Simulation summary

PBEsol ΔSCF on r2SCAN+rVV10 geometries predicts that a C atom (in C13H17O4Zr; bonded to H, 2 C and Zr; C-C 1.49 to 1.53 Å, C-Zr 2.30 Å) of the adsorbed product of the step O-Zr(MeCp)2(OMe)* + O3 → O-Zr(MeCp)(OMe)(MeCpO3)* (earlier: Zr(MeCp)2Me(OMe) binds at O-H and loses Me as CH4) on α-cristobalite SiO₂(101) surface with 4.9 single silanol groups per nm² (coverage 0.61 per nm²) (remark: its lab check passed, but had no case like this; the product may have lower forms) has a core-level C 1s binding energy (from the vacuum level of the adsorbate-free surface, calibrated to one measured line) of 289.75 eV. r2SCAN ΔSCF on r2SCAN+rVV10 geometries gives a C atom (in a molecule with no bond to the surface; bonded to H and 2 C; one of 5 alike) of intact adsorbed aniline on Ru(0001), with a full layer of H in fcc hollows (coverage 0.99 per nm²) (remark: its lab check passed, but had no case like this) a core-level C 1s binding energy (from the Fermi level, calibrated to one measured line) of 283.83 eV. PBEsol ΔSCF on r2SCAN+rVV10 geometries gives a C atom (in C5HF6O2; bonded to 3 F and C; C-F 1.32 to 1.41 Å, C-C 1.56 Å) of reacted hexafluoroacetylacetone (enol) (split into C5HF6O2 (on Hf and O) and H (on O)) on HfO₂(001) (monoclinic, clean surface) (coverage 0.95 per nm²) (remark: its lab check passed, but had no case like this; the surface is metastable, as it has a lower form; other products may be lower; less sure, as electrons probably drifted into a level that the hole pulls down) a core-level C 1s binding energy (from the vacuum level of the adsorbate-free surface, calibrated to one measured line) of 297.11 eV.